Ga3AlP3As (space group R3m), -1.5% biaxial strain in the (11-20) plane by PET-OMat-S+D3(BJ) (machine-learned potential) => volume 20 Å³ per atom
TiNb intermetallic (space group R-3m) by PET-MAD-S 1.6 (machine-learned potential) => volume 18 Å³ per atom